HSE06 hybrid DFT run on h-BN (P6_3/mmc), (V_N + Si_B) complex, charge state +1, total spin S = 1/2, near-C2 symmetry, experimental lattice constants finished: net spin on all the B atoms = 0.67 electrons, net spin on all the N atoms = 0.16 electrons, net spin on all the Si atoms = 0.17 electrons
PBEsol on HSE06 geometries run on 3C-SiC, (B_Si + B_C) complex, 3C polytype, charge state +1, S = 1/2, approximately Cs symmetry (remark: probably depends on the cell's size) finished: net spin on all the B atoms = 0.19 electrons, net spin on all the C atoms = 0.64 electrons, net spin on all the Si atoms = 0.16 electrons